Crystal; Symmetry; System; Functional; Remark; Result
O-site N with added F close to the a-Al₂O₃/a-InGaZnO₄ interface; -; 6.5 Å into the a-InGaZnO₄ from interface 1; HSE06; "one site in one model; one charge is only metastable; the glass itself may hold the carrier; includes a wider rearrangement of the stack; its depth differs with its charge; this method missed its lab check"; defect level (+3/+2) above E_V of a-InGaZnO₄ 2.91 eV
gaseous MoO(OB(OSiH3)2)(OH)Br2; -; -; ωB97X-D3(BJ); -; electric dipole moment 1.90 D
Au (gold); Fm3̄m, cubic; point defect Mo(Au); r²SCAN + defect scattering theory; the functionals differ widely; residual resistivity per atomic percent in the dilute limit 8.02 μΩ cm per at.%
the reaction Ru(Me-amd)2(CO)2(g) + 6 AlH3(N(CH3)3)(g) → RuAl6(s) + 6 N(CH3)3(g) + 2 CH3CHNCH3(g) + CH3NCH2(g) + 2 CO(g) + 7 H2(g) + NH3(g); -; Me-amd: N,N'-dimethylacetamidinate; ωB97M(2) with measured sublimation enthalpies and rev-vdW-DF2's formation energy of the solid; the same calculation in ωB97M-V missed its lab check; reaction enthalpy at 298 K 0.65 eV
COOH adsorbed on Si-terminated TaSi2(10-12); -; -; rev-vdW-DF2; this method missed its lab check; energy of formation from H₂O(g), CH₄(g) and H₂(g) 1.12 eV
CoSi₂(111) (bare, Si-Co-Si termination); -; I atom (bonded to H, and to Co of the surface) of intact adsorbed HI, at a coverage of 0.91/nm²; r²SCAN+rVV10; at best metastable, as a reacted form is lower; "I–H bond length 1.66 angstrom; adsorbate–substrate bond distance d(I–Co) 2.60 angstrom; vertical distance above the highest heavy atom of the adsorbate-free surface 2.2 angstrom"
4-layer stack of BN in Ab Bc Ab Ba stacking; -; atomic planes listed from the bottom, A/B/C for anions and a/b/c for cations; r²SCAN+rVV10; not checked against measurements; "E_VBM relative to the top-surface vacuum level, at k = Γ + 0.95(K − Γ) -6.094 eV; contribution of layer 1 from the bottom to the valence band maximum 0.00 %; contribution of layer 2 from the bottom to the valence band maximum 1 %; contribution of layer 3 from the bottom to the valence band maximum 38 %; contribution of layer 4 from the bottom to the valence band maximum 61 %; energy of the conduction band bottom at M with the top-side vacuum level set to zero -1.165 eV"
gaseous WSF2; -; name: difluorosulfidotungsten; ωB97M-V without VV10//ωB97X-D3(BJ); not checked against measurements; mean static electronic polarizability ⟨α⟩ 9.21 Å^3
InGaZnO₄ in the amorphous phase; -; "O atom (of a hydroxyl; neighbours Ga at 1.88 Å (which has 4 O), Ga at 2.06 Å (6 O), In at 2.57 Å (6 O); H at 1.015 Å; 1.01 Å from the defect) at interstitial H (charge -1; as a hydroxyl; nearest metals Ga at 2.4 Å, Ga at 2.5 Å, Ga at 2.7 Å, In at 2.8 Å and Ga at 2.9 Å)"; LAK on r²SCAN geometries; "such values missed their lab check; a learned potential made the glass; it may ionize in a larger cell; metals trap two of the electrons, and in HSE06 such forms are almost never as stable as charge +1"; "¹⁷O C_Q 4.57 MHz; EFG asymmetry parameter η 0.72"
Ta(NtBu)(NEt2)3 adsorbed on bare monoclinic ZrO2(-111); -; coverage 0.56 per nm², reacted: split into TaC12H29N3 (on O and Zr) and C4H10N (on Zr), 1 Ta-N bond opened; HSE06-D3//r²SCAN+rVV10; "not checked against measurements; other products may be lower"; reactive adsorption energy E_ads vs. gas-phase adsorbate (more negative = stronger binding) -3.37 eV
the reaction CH3CH2CH2* → CH3CH2CH* + H* on Pt(111); -; -; harmonic transition-state theory on r²SCAN+rVV10//rev-vdW-DF2; the same calculation in rev-vdW-DF2 missed its lab check on barriers; "log10 of the rate constant of the forward reaction in s⁻¹ at 200 °C 7.5; log10 of the rate constant of the forward reaction in s⁻¹ at 300 °C 8.4; log10 of the rate constant of the forward reaction in s⁻¹ at 400 °C 9.1; common logarithm of the rate constant of the back reaction in s⁻¹ per site, at 300 °C and unit coverages 6.0"
the gas-phase dissociation ScOF → ScF + O; -; -; PBE0-D3(BJ)//ωB97X-D3(BJ); not checked against measurements; bond dissociation energy (BDE) at 0 K 6.63 eV